Calculated properties

At the r2SCAN meta-GGA level, the point defect Pt_Pd (next to 2 Co, 5 Ni and 5 Pd) in Co2Pd3Ni3 (space group #8) (1/9 substitution) shows a density of electronic states g(E) within roughly 0.4 eV on either side of the Fermi level of 0.986 states/eV per atom, a spin polarisation in the vicinity of the Fermi level of -70.85 %, a net spin magnetisation per cell of 21.86 Bohr magnetons and a maximum site-projected spin moment of 2.161 Bohr magnetons.
According to HSE06 hybrid DFT, the point defect As_S⁰ (site 1 of 2) in La4GeAsS2 (space group #10) (calculated in a cell of 32 atoms) has a density of electronic states g(E) within roughly 0.4 eV on either side of the Fermi level of 0.199 states/eV per atom.
According to DFT (PBEsol), the point defect Al_Sc⁰ in Sc3AgAl3Ge2 (space group #157) (calculated in a cell of 27 atoms) has a density of electronic states g(E) within roughly 0.4 eV on either side of the Fermi level of 0.495 states/eV per atom.
According to HSE06 hybrid DFT, the point defect V_Nb⁰ in Sr3HfNb2O9 (space group #123) (calculated in a cell of 30 atoms) has a density of electronic states g(E) within roughly 0.4 eV on either side of the Fermi level of 0.341 states/eV per atom.
According to r2SCAN meta-GGA, As substituting for P (4-fold site) in LaRh2P2 (space group Fmmm) (1 in 12) has a density of electronic states g(E) within roughly 0.4 eV on either side of the Fermi level of 0.396 states/eV per atom.
According to HSE06 hybrid DFT, the point defect Mo_W in W2Cr2CN3 (space group #187) (dopant: Mo, 25%) has a density of electronic states g(E) within roughly 0.4 eV on either side of the Fermi level of 0.414 states/eV per atom.
At the r2SCAN meta-GGA level, Ti5Hf2C2N5 (space group #12) shows a density of electronic states g(E) within roughly 0.4 eV on either side of the Fermi level of 0.324 states/eV per atom.
According to DFT (PBEsol), the point defect V_Ni⁰ (site 2 of 3) in Y2MnNi4P3 (space group #115) (calculated in a cell of 40 atoms) has a density of electronic states g(E) within roughly 0.4 eV on either side of the Fermi level of 0.605 states/eV per atom, a spin polarisation in the vicinity of the Fermi level of 8.01 %, a net spin magnetisation per cell of 13.91 Bohr magnetons and a maximum site-projected spin moment of 3.026 Bohr magnetons.
According to DFT (PBEsol), a two-dimensional structure of Ge9S9AsSe8 (intermediate pair) has a density of electronic states g(E) within roughly 0.4 eV on either side of the Fermi level of 0.130 states/eV per atom.
According to r2SCAN+D3(BJ)+SOC, the point defect V_W⁰ in Ta4WRu3 (space group #139) (calculated in a cell of 32 atoms) has a density of electronic states g(E) within roughly 0.4 eV on either side of the Fermi level of 0.730 states/eV per atom.
According to DFT (PBEsol), the point defect V_Pd⁰ (site 2 of 5) in ScPd14Au (space group #123) (calculated in a cell of 32 atoms) has a density of electronic states g(E) within roughly 0.4 eV on either side of the Fermi level of 1.257 states/eV per atom.
At the DFT (PBEsol) level, La2Pd4InGe3 (space group #115) shows a density of electronic states g(E) within roughly 0.4 eV on either side of the Fermi level of 0.592 states/eV per atom.